Computed values

Within LAK on r2SCAN+rVV10 geometries, 2H-WS2 (P63/mmc) with Nb on 2% of the W sites (3.7×10²⁰ cm⁻³) (bulk layered crystal, periodic array of neutral dopants, at the undoped r2SCAN+rVV10 lattice, no spin-orbit coupling) (remark: the same calculation in HSE06 missed its lab check) is found to have an optical effective mass along c (undoped host with as many holes in rigid bands) of 0.753 m_e and an optical effective mass perpendicular to c (undoped host with as many holes in rigid bands) of 0.665 m_e.